First-principles data

Crystal, Symmetry, Method, Occupation n_6d per Am atom, Occupied Am 6d band centre relative to the VBM [eV], Occupation n_5f per Am atom, Occupied Am 5f band centre relative to the VBM [eV], Occupation n_2p per F atom, Occupied F 2p band centre relative to the VBM [eV]
trigonal Fr2AmF6, #164, r2SCAN meta-GGA, 1.2, -3.99, 5.7, -1.18, 5.5, -3.07